Computed values

We ran DFT (PBEsol) on a film, in (10-10) orientation, of Zr6CO2 (approximately 15 Å thick, indexed in the unit cell of the ordered structure) and found that its density of states within about 0.2 eV of the Fermi energy is 0.843 states/eV per atom. We ran DFT (PBEsol) on a film, in (110) orientation, of GdAl (thickness ≈ 8 Å, In substituted for the outermost Al) and found that its density of states within about 0.2 eV of the Fermi energy is 1.159 states/eV per atom, its spin polarization P close to the Fermi level is -7.43 % and its largest local magnetic moment (spin contribution) is 6.954 μ_B. When the (1 0 0) surface of La2Rh2In3 (C2/m, no. 12) (9.4 Å thick layer) is calculated with r2SCAN meta-GGA, the density of states within about 0.2 eV of the Fermi energy is 0.720 states/eV per atom. When the (1 0 0) surface of AgAl (C2/m, no. 12) (12.2 Å thick layer) is calculated with r2SCAN+D3(BJ)+SOC, the density of states within about 0.2 eV of the Fermi energy is 0.362 states/eV per atom. When the (1 0 0) surface of Y3AsS2 (Immm, no. 71) (3.9 Å thick layer) is calculated with r2SCAN meta-GGA, the density of states within about 0.2 eV of the Fermi energy is 0.822 states/eV per atom. When the (10-10) surface of Ag2V3S6Se (P-62m, no. 189) (4.7 Å thick layer) is calculated with r2SCAN+rVV10, the density of states within about 0.2 eV of the Fermi energy is 0.534 states/eV per atom. When CuGeAsS (R3m, no. 160) is calculated with DFT (PBEsol), the density of states within about 0.2 eV of the Fermi energy is 0.087 states/eV per atom, the polycrystalline shear modulus in the Voigt-Reuss-Hill approximation is 35.92 GPa, the modulus of elasticity (Hill average) is 93.47 GPa, the elastic modulus C11 is 132.3 GPa, the elastic modulus C12 is 61.17 GPa and the elastic modulus C13 is 40.09 GPa. We ran BEEF-vdW on the (11-20) surface of O3-NaTiS2 (R-3m) (3.5 Å film) and found that its density of states within about 0.2 eV of the Fermi energy is 1.291 states/eV per atom.